Simulation summary

r²SCAN+D3(BJ) gives the neutral S<sub>Sb</sub> defect (site 2 of 2) in Bi<sub>2</sub>Sb<sub>2</sub>STe<sub>5</sub> (space group Cm) (30-atom cell, from the pure elements) a formation enthalpy of 1.57 eV.
HSE gives the neutral V<sub>Ni</sub> defect in NiCu<sub>3</sub> (space group I4/mmm) (32-atom cell, Cu-rich) (remark: doubtful: it includes the strain energy of another functional's geometry) a formation enthalpy of 0.95 eV.
SevenNet-0 (machine-learned potential) gives the neutral V<sub>Sb</sub> defect (site 2 of 6) in In<sub>7</sub>GaSb<sub>8</sub> (space group Pmm2) (32-atom cell, from the pure elements) a formation enthalpy of 1.41 eV.
GGA-PBEsol gives a neutral vanadium antisite on the Cr site in Ti<sub>2</sub>V<sub>2</sub>CrC<sub>5</sub> (space group R3m) (40-atom cell, from the pure elements) a formation enthalpy of -1.29 eV.
N12 predicts that the neutral N<sub>i</sub> defect in HfTi<sub>5</sub>Nb<sub>2</sub>N<sub>8</sub> (space group I4/mmm) (32-atom cell, from the pure elements) (remark: doubtful: it includes the strain energy of another functional's geometry) has a formation enthalpy of 3.21 eV.
r²SCAN gives the neutral V<sub>Si</sub> defect (next to 4 Si) in Ge<sub>3</sub>Si<sub>5</sub> (space group I-42m) (64-atom cell, Ge-rich) (remark: doubtful) a formation enthalpy of 4.07 eV.
r²SCAN+rVV10 gives a neutral F vacancy in BaCoF6 (space group R-3m) (32-atom cell, from the pure elements) (remark: doubtful: it includes the strain energy of another functional's geometry) a formation enthalpy of 1.65 eV.
GGA-PBEsol predicts that the neutral V<sub>C</sub> defect (site 4 of 4) in Hf<sub>6</sub>NbC<sub>7</sub> (space group R-3m) (42-atom cell, from the pure elements) has a formation enthalpy of 1.16 eV.
MACE-MPA-0 (machine-learned potential) predicts that the neutral O<sub>i</sub> defect in ZrPd<sub>9</sub>Sb<sub>2</sub> (space group P4/mmm) (24-atom cell, from the pure elements) has a formation enthalpy of -1.01 eV.
SevenNet-l3i5 (machine-learned potential) predicts that the neutral V<sub>Sc</sub> defect (next to 4 S and 2 Se) in Sc<sub>4</sub>SeS<sub>3</sub> (space group Pm-3m) (32-atom cell, from the pure elements) has a formation enthalpy of 0.31 eV.
SevenNet-0 (machine-learned potential) gives a neutral Cu interstitial in Cu2HgSnS2Te2 (space group C2) (32-atom cell, from the pure elements) a formation enthalpy of 0.62 eV.
r²SCAN gives a neutral C interstitial in ScPd5Te (space group P4/mmm) (28-atom cell, from the pure elements) a formation enthalpy of 2.89 eV.
r²SCAN+SOC predicts that the neutral V<sub>Ba</sub> defect in Ba<sub>2</sub>PdCu<sub>3</sub>Sb<sub>4</sub> (space group P-4m2) (30-atom cell, from the pure elements) (remark: doubtful: it includes the strain energy of another functional's geometry) has a formation enthalpy of 3.99 eV.
r²SCAN predicts that the neutral V<sub>Au</sub> defect in ZrCo<sub>4</sub>Au (space group F-43m) (24-atom cell, from the pure elements) has a formation enthalpy of 2.33 eV.
GGA-PBEsol gives the neutral B<sub>Co</sub> defect in La<sub>2</sub>Rh<sub>3</sub>Co<sub>2</sub>B<sub>4</sub> (space group Fmmm) (33-atom cell, from the pure elements) a formation enthalpy of 1.70 eV.
SOGGA predicts that a neutral Mo vacancy in Nb2MoRu (space group P4/mmm) (32-atom cell, from the pure elements) (remark: doubtful: it includes the strain energy of another functional's geometry) has a formation enthalpy of 2.76 eV.